{"formula": "Cs2Ho2HfTe6", "sg": "C2/m", "xc": "r2SCAN+rVV10 shifted to the HSE06 gap", "n(589 nm, E ⊥ ab)": 2.69, "refractive index na at 589 nm": 3.43, "n (E ∥ b, λ = 589 nm)": 3.50}